Simulation summary

crystal, space group, system, method, result
TaW₅, P4/mmm, under biaxial strain of +2% in the (001) plane, HSE, D(E) averaged from about 0.2 eV below to about 0.2 eV above E_F 0.264 states/eV per atom
Cd₃S₂Te, Cm, -, HSE, theoretical lowest direct bandgap 1.379 eV; hole eff. mass (directional harmonic avg.) 0.334 m_e
InCa₂BaO₄F, I4/mcm, -, HSE, heat of formation -2.71 eV per atom
Ti₂PbBaO₆, Pmm2, -, HSE12, theoretical lowest direct bandgap 3.787 eV
Co₃WSi₄, R3, -, HISS, theoretical E_g 0.00 eV
Ga₂InNAs₂, P3m1, -, PET-OMat-S (machine-learned potential), heat of formation 0.02 eV per atom
Cu₄TaMg, F-43m, under biaxial strain of -0.75% in the (001) plane, optB88-vdW, D(E) averaged from about 0.2 eV below to about 0.2 eV above E_F 0.716 states/eV per atom
Sc₂Y₂O, P4/mmm, at 6 GPa, r²SCAN, volume change -7.499 %